| Compound | Space group | Case | Theory | Remark | Result |
|---|---|---|---|---|---|
| monoclinic ZrO<sub>2</sub> | No. 14 | Sr<sub>Zr</sub>-C<sub>O</sub> associate, net charge 0, at the O lattice position having 3 Zr atoms 2.05 to 2.16 Å away | DFT-r2SCAN | such values missed their lab check, which had only other elements | initial-state Zr 3d binding-energy shift from the perfect crystal (one atom 2.5 Å from the defect's centre) -0.66 eV; initial-state Zr 3d binding-energy shift from the perfect crystal (one atom 2.6 Å from the defect's centre) 0.24 eV; initial-state Zr 3d binding-energy shift from the perfect crystal (one atom 3.7 Å from the defect's centre) 0.01 eV |
| ordered Hf<sub>0.5</sub>Zr<sub>0.5</sub>O<sub>2</sub> | No. 7 | Sr<sub>Hf</sub>-N<sub>O</sub> associate, +1 charge state, polar o-phase, Hf and Zr ordered on alternate (001) planes, O site with O–Hf = 2.04–2.13 Å (×2) and O–Zr = 2.17 Å (×1) | DFT-r2SCAN | such values missed their lab check, which had only other elements | initial-state Zr 3d binding-energy shift from the perfect crystal (one atom 2.7 Å from the defect's centre) -0.03 eV; initial-state Hf 4f binding-energy shift from the perfect crystal (one atom 3.0 Å from the defect's centre) 0.13 eV; initial-state Hf 4f binding-energy shift from the perfect crystal (one atom 3.4 Å from the defect's centre) 0.19 eV; initial-state Hf 4f binding-energy shift from the perfect crystal (one atom 3.8 Å from the defect's centre) 0.36 eV |